First-principles data

DFT (PBE) predicts that the (110) surface of TiNbSi4 in F222 (8.3 Å film) (remark: doubtful: it includes the strain energy of another functional's geometry) has a surface energy per unit area of 2.45 J/m^2. DFT (PBE) predicts that the (11-20) surface of AlBAsSb in R3m (5.8 Å film) has a mean nearest-neighbour (NN) spacing of 2.195 Å, an extent of the slab's atomic coordinates along the surface normal of 4.813 Å and a minimum nearest-neighbour distance of 1.751 Å. r2SCAN meta-GGA predicts that magnesium on the gallium site in In$_{2}$GaAlSb$_{4}$ (indium gallium aluminum antimonide) in P$\bar{4}$m2 (1 in 4) has a substitution energy E$_{sub}$ of 0.07 eV. DFT (PBEsol) predicts that the (001) face of TiNbN$_{2}$ (titanium niobium nitride) in I4$_{1}$/amd (8.6 Å film) has a density of states N(E) averaged over approximately E$_{F}$ ± 0.2 eV of 0.464 states/eV per atom. DFT (PBE) gives the (0001) surface of hexagonal WSi2 in P6422 (11.1 Å film) a mean nearest-neighbour (NN) spacing of 2.505 Å, an extent of the slab's atomic coordinates along the surface normal of 8.999 Å and a minimum nearest-neighbour distance of 2.439 Å. Measurements on Sb2Se3 (Pnma) find a formation enthalpy of -30.5 kcal/mol (298 K, high-temperature calorimetry). PBE+D3 gives Sb2Se3 in Pnma (remark: doubtful: it includes the strain energy of another functional's geometry) a formation energy of -0.24 eV atom⁻¹. r2SCAN+D3(BJ)-ATM gives a 2D slab of CdTeMoO$_{6}$ in P$\bar{4}$2$_{1}$m (2 layers) an effective mass of electrons of 1.10 m₀. PET-OMAD-S (machine-learned potential) gives ordered Ga$_{0.8}$Al$_{0.2}$P(11$\bar{2}$0) surface in R3m (5.8 Å film) a surface energy per unit area of 0.95 J/m^2.